LaMg5In7 [Imm2, orthorhombic]
functional: DFT-r2SCAN
plasma frequency ωp: 4.67 eV
rms band velocity at the Fermi level: 7.41 ×10⁵ m/s
figure of merit ρ0λ: 17.7 ×10⁻¹⁶ Ω m²
lowest plasma frequency ωp: 4.45 eV
largest principal value of ωp: 4.85 eV
product of bulk resistivity and mean free path (ρ0λ) along the optimal axis: 16.3 ×10⁻¹⁶ Ω m²

Y4RhGa12 [Im-3m, cubic]
functional: DFT-r2SCAN
plasma frequency ωp: 3.99 eV
rms band velocity at the Fermi level: 6.81 ×10⁵ m/s
figure of merit ρ0λ: 22.4 ×10⁻¹⁶ Ω m²

Ba2SrCaNi [P4/mmm, tetragonal]
functional: DFT-r2SCAN
plasma frequency ωp: 2.56 eV
rms band velocity at the Fermi level: 4.22 ×10⁵ m/s
figure of merit ρ0λ: 33.1 ×10⁻¹⁶ Ω m²
lowest plasma frequency ωp: 2.51 eV
largest principal value of ωp: 2.67 eV
product of bulk resistivity and mean free path (ρ0λ) along the optimal axis: 29.3 ×10⁻¹⁶ Ω m²

Y2ScAg [Imm2]
functional: DFT-r2SCAN
plasma frequency ωp: 2.79 eV
rms band velocity at the Fermi level: 2.43 ×10⁵ m/s
figure of merit ρ0λ: 17.7 ×10⁻¹⁶ Ω m²
lowest plasma frequency ωp: 2.34 eV
largest principal value of ωp: 3.23 eV
product of bulk resistivity and mean free path (ρ0λ) along the optimal axis: 15.7 ×10⁻¹⁶ Ω m²